{"formula": "wurtzite AlN", "sg": "P6_3mc", "case": "Mg-for-Al substitution adjacent to a Zn-for-Al substitution, charge +1, spin 3/2, about C1 symmetry, nucleus: Al with 4 N at 1.87 to 1.91 Å, 1.91 Å from the atom with the most spin, mean of 2 alike", "xc": "r2SCAN on HSE06 geometries", "remark": "the ground state is unsure", "²⁷Al quadrupolar coupling constant [MHz]": 4.78, "net spin within the atom's Voronoi cell [electrons]": -0.004}